First-principles data

[hybrid DFT (HSE06)] cubic yttria (Ia-3), V_O-Si_Y, charge 0, spin 1/2, on the Y site with 6 O at a mean 2.28 Å, about C1 symmetry, nucleus: Y with 5 O at 2.17 to 2.33 Å, 3.95 Å from the atom with the most spin (remark: this charge is never the stable one; the isotropic part lacks core polarization): ⁸⁹Y hyperfine A-tensor eigenvalue of smallest magnitude = -17.5 MHz, ⁸⁹Y HFC principal value (middle in magnitude) = -17.7 MHz, ⁸⁹Y hyperfine A-tensor eigenvalue of largest magnitude = -24.1 MHz